Simulation summary

| Compound | Symmetry | Case | Functional | Remark | Heat of formation [eV/atom] | observed |
|---|---|---|---|---|---|---|
| Mn4InFeO7 | P63/mmc, hexagonal | - | PBE+U | - | -1.91 | - |
| MnCoSi | F-43m, cubic | - | DFT-PBEsol | - | -0.11 | - |
| HfSn5N8 | F-43m | - | PET-OMAD-S (machine-learned potential) | - | -0.22 | - |
| strontium oxide (SrO) | P63/mmc, hexagonal | started as P63/mmc | RPBE | - | -2.47 | SrO (Fm-3m): formation enthalpy -590.4 kJ/mol (298 K) |
| ordered AgTa0.5Nb0.5O3 | R-3, rhombohedral | - | DFT (LDA) | - | -2.24 | - |
| PbZnSSe | P4/mmm, tetragonal | - | DFT-r2SCAN | - | -0.40 | - |
| ordered Hf0.25Ti0.75N | R-3m, rhombohedral | - | DFT-PBEsol | - | -1.94 | - |
| Hf2GeTiO8 | P-42m, tetragonal | - | DFT-PBE | - | -2.90 | - |
| WReO6 | Pmma | - | DFT-PBE | doubtful: it includes the strain energy of another functional's geometry | -1.92 | - |
| Ta3W4 | R3, rhombohedral | - | PET-MAD-S 1.6 (machine-learned potential) | - | -0.06 | - |
| NiCu4Al7 | Pmmm, orthorhombic | - | MACE-MPA-0 (machine-learned potential) | - | -0.14 | - |
| zirconium germanate (ZrGeO4) | P4/nbm, tetragonal | - | DFT-PBEsol | - | -2.62 | - |
| Ta3SnSe6 | P63/mcm, hexagonal | - | DFT-PBE | - | -0.76 | - |
| Pb3C2Ge | P3m1, trigonal | - | DFT-PBE | - | 1.14 | - |
| Li2BiNbO6 | R3, rhombohedral | - | revPBE | - | -1.73 | - |
| HfTaSi | Ima2, orthorhombic | - | optB88-vdW | doubtful: it includes the strain energy of another functional's geometry | -0.56 | - |